First-principles data

| formula | case | method | remark | intrinsic-atomic-orbital (IAO) charge of O (ground state) [e] |
|---|---|---|---|---|
| HfO2 on (001)-oriented Si | O atom (bonded to 2 Si at 1.62 to 1.70 Å with an angle of 165°; 1.7 Å from the defect's centre; 0.1 Å into the Si from the interface) at a Si dangling bond (backed by two Si and one O) (charge -1; 0.3 Å into the Si from the interface) in a stack | DFT-HSE06 | one small model of the interface | -0.91 |
| Si(001)–SiO2 interface model 2 | O atom (bonded to 2 Si at 1.62 to 1.64 Å with an angle of 130°; 2.6 Å from the defect's centre; 0.2 Å into the Si from the interface) at interstitial H (charge 0; spin moment 1 μB; 1.9 Å into the Si from the interface) in a stack | DFT-HSE06 | one small model of the interface | -0.91 |
| monoclinic HfO2(001) on amorphous SiO2 | O atom (bonded to 1 Si at 1.61 Å and 1 Hf at 1.98 Å with an angle of 124°; 3.6 Å from the defect's centre; 0.1 Å into the amorphous SiO2 from the interface) at an O vacancy (charge -2; 1.8 Å into the monoclinic HfO2 from the interface) in a stack | DFT-HSE06 | one small model of the interface | -0.87 |
| Al2O3 on the In-terminated (001) face of InP | O atom (bonded to 3 Al at 1.78 to 1.94 Å; 6.0 Å into the amorphous Al2O3 from the interface) in a stack | DFT-HSE06 | one small model of the interface | -0.88 |
| amorphous SiO2 film on amorphous InGaZnO4 | O atom (bonded to 1 Si at 1.59 Å and 1 In at 2.00 Å with an angle of 144°; 2.6 Å from the defect's centre; 1.1 Å into the amorphous SiO2 from the interface) at an O vacancy (charge +2; 1.3 Å into the amorphous InGaZnO4 from the interface) in a stack | DFT-HSE06 | one small model of the interface; includes a wider rearrangement of the stack; atoms move off their sites | -0.90 |
| single-layer MoS2 with an amorphous HfO2 overlayer | O atom (bonded to 3 Hf at 2.00 to 2.30 Å; 3.5 Å from the defect's centre; 6.7 Å into the amorphous HfO2 from the interface) at an O vacancy (charge +2; 6.1 Å into the amorphous HfO2 from the interface) in a stack | HSE06 on HSE06+D3(BJ) geometries | one small model of the interface; includes a wider rearrangement of the stack | -0.75 |
| amorphous Hf0.5Zr0.5O2 on amorphous SiO2 | O atom (bonded to 2 Si at 1.57 Å with an angle of 172°; 6.0 Å into the amorphous SiO2 from the interface) in a stack | DFT-HSE06 | one small model of the interface | -0.93 |
| HfSiO4 on Si(001) | O atom (bonded to 3 Hf at 2.05 to 2.22 Å; 7.6 Å into the amorphous HfSiO4 from the interface) in a stack | DFT-HSE06 | one small model of the interface | -0.81 |
| SiO2 on the basal planes of 4H-SiC | O atom (bonded to 1 C at 1.26 Å and 1 Si at 1.77 Å with an angle of 132°; bonded to the added C; 1.9 Å into the amorphous SiO2 from the interface at the C face (000-1) of 4H-SiC) at interstitial C (charge +2; 1.9 Å into the amorphous SiO2 from the interface at the C face (000-1) of 4H-SiC) in a stack | DFT-HSE06 | one small model of the interface | -0.45 |
| Si4O5N2 on (001)-oriented Si | O atom (bonded to 2 Si at 1.63 to 1.65 Å with an angle of 121°; 3.4 Å from the defect's centre; 1.8 Å into the Si from the interface) at a Si dangling bond (backed by three Si, a model of the Pb1 centre) (charge 0; spin moment 1 μB; 1.1 Å into the Si from the interface) in a stack | DFT-HSE06 | one small model of the interface | -0.92 |
| amorphous HfO2 film on amorphous In2O3 | O atom (bonded to 2 In at 2.19 to 2.22 Å and 2 Hf at 2.28 to 2.35 Å; 0.3 Å into the amorphous In2O3 from the interface) in a stack | DFT-HSE06 | one small model of the interface | -0.85 |
| amorphous HfO2 film on amorphous In3GaZn2O8 | O atom (bonded to 1 In at 2.05 Å and 2 Hf at 2.06 to 2.16 Å; 0.3 Å into the amorphous In3GaZn2O8 from the interface) in a stack | DFT-HSE06 | one small model of the interface | -0.83 |
| Al2O3/In0.5Ga0.5As(001) with the substrate ending in a cation plane | O atom (bonded to 3 Al at 1.78 to 1.79 Å; 2.5 Å from the defect's centre; 5.7 Å into the amorphous Al2O3 from the interface) at an O vacancy (charge +2; 4.5 Å into the amorphous Al2O3 from the interface) in a stack | DFT-HSE06 | one small model of the interface; the alloy is an ordered stand-in | -0.89 |
| amorphous Al2O3 on amorphous In3GaZn2O8 | O atom (bonded to 1 H at 1.00 Å, 1 Zn at 2.11 Å and 2 In at 2.17 to 2.21 Å; bonded to the added H; 7.3 Å into the amorphous In3GaZn2O8 from the interface) at an O vacancy with added 2 H (charge +2; 6.0 Å into the amorphous In3GaZn2O8 from the interface) in a stack | DFT-HSE06 | one small model of the interface; includes a wider rearrangement of the stack; the passivant doesn't stay bonded at the defect | -0.84 |
| amorphous HfO2 film on amorphous Al2O3 | O atom (bonded to 3 Al at 1.84 to 1.92 Å and 1 Hf at 2.53 Å; 1.3 Å into the amorphous Al2O3 from the interface) in a stack | DFT-HSE06 | one small model of the interface | -0.88 |
| amorphous Al2O3 film on amorphous InGaZnO4 | O atom (bonded to 1 H at 0.98 Å, 1 Ga at 1.88 Å and 1 Zn at 2.02 Å; bonded to the added H; 2.2 Å into the amorphous InGaZnO4 from the interface) at Si on Ga's site with added H (charge +2; 2.2 Å into the amorphous InGaZnO4 from the interface) in a stack | DFT-HSE06 | one small model of the interface; includes a wider rearrangement of the stack | -0.87 |
| amorphous Al2O3 film on amorphous SiO2 | O atom (bonded to 1 H at 0.98 Å and 2 Al at 1.80 to 1.81 Å; bonded to the added H; 0.5 Å into the amorphous SiO2 from the interface) at interstitial H (charge +1; 1.5 Å into the amorphous SiO2 from the interface) in a stack | DFT-HSE06 | one small model of the interface; includes a wider rearrangement of the stack | -0.79 |
| amorphous Al2O3 film on amorphous InGa3Zn2O8 | O atom (bonded to 3 Al at 1.75 to 1.97 Å; 5.6 Å into the amorphous Al2O3 from the interface) in a stack | DFT-HSE06 | one small model of the interface | -0.89 |
| single-layer WSe2 with an amorphous HfO2 overlayer | O atom (bonded to 3 Hf at 2.06 to 2.14 Å; 6.4 Å into the amorphous HfO2 from the interface) in a stack | HSE06 on HSE06+D3(BJ) geometries | one small model of the interface | -0.78 |
| HfO2/SiO2 on Si0.75Ge0.25(001) strained to Si | O atom (bonded to 2 Si at 1.61 to 1.64 Å with an angle of 124°; 2.4 Å into the amorphous SiO2 from the SiO2/HfO2 interface nearest the channel's lower face) in a stack | DFT-HSE06 | one small model of the interface; the alloy is an ordered stand-in | -0.92 |
| HfO2 on (001)-oriented Ge | O atom (bonded to 1 Ge at 1.73 Å and 2 Hf at 2.11 to 2.37 Å; 1.1 Å into the amorphous HfO2 from the interface) in a stack | DFT-HSE06 | one small model of the interface | -0.78 |
| amorphous Al2O3 film on amorphous Si3N4 | O atom (bonded to 1 Si at 1.66 Å and 1 Al at 1.82 Å with an angle of 129°; 1.1 Å into the amorphous Si3N4 from the interface) in a stack | DFT-HSE06 | one small model of the interface | -0.93 |
| amorphous ZrO2 film on amorphous Al2O3 | O atom (bonded to 3 Al at 1.78 to 1.84 Å; 3.4 Å from the defect's centre; 4.6 Å into the amorphous Al2O3 from the interface) at an O vacancy (charge +2; 5.2 Å into the amorphous Al2O3 from the interface) in a stack | DFT-HSE06 | one small model of the interface; includes a wider rearrangement of the stack | -0.89 |
| amorphous-Al2O3/ZnO(11-20) stack | O atom (bonded to 3 Al at 1.79 to 2.09 Å and 1 Zn at 2.10 Å; 0.7 Å into the amorphous Al2O3 from the interface) in a stack | DFT-HSE06 | one small model of the interface | -0.96 |
| amorphous La2O3 film on amorphous SiO2 | O atom (bonded to 4 La at 2.23 to 2.73 Å; 1.6 Å into the amorphous La2O3 from the interface) in a stack | DFT-HSE06 | one small model of the interface | -0.72 |
| amorphous La2O3 film on amorphous HfO2 | O atom (bonded to 4 Hf at 2.14 to 2.33 Å; 3.1 Å into the amorphous HfO2 from the interface) in a stack | DFT-HSE06 | one small model of the interface | -0.80 |
| amorphous HfO2 film on amorphous InGaZnO4 | O atom (bonded to 2 Hf at 2.01 to 2.11 Å and 1 Ga at 2.09 Å; 0.4 Å into the amorphous InGaZnO4 from the interface) in a stack | DFT-HSE06 | one small model of the interface | -0.78 |
| Al2O3 (amorphous) on Ga2O3(-201) (β phase) | O atom (bonded to 4 Al at 1.92 to 1.98 Å; 3.5 Å into the amorphous Al2O3 from the interface) in a stack | DFT-HSE06 | one small model of the interface; the glass has partly ordered | -0.88 |
| SiO2 on diamond(111) | O atom (bonded to 2 Si at 1.60 Å with an angle of 153°; 4.9 Å into the amorphous SiO2 from the interface) in a stack | DFT-HSE06 | one small model of the interface | -0.92 |
| o-phase Hf0.5Zr0.5O2(100) on an amorphous Al2O3 layer | O atom (bonded to 3 Al at 1.76 to 2.01 Å; 1.3 Å into the amorphous Al2O3 from the interface) in a stack | DFT-HSE06 | one small model of the interface; the alloy is an ordered stand-in | -0.89 |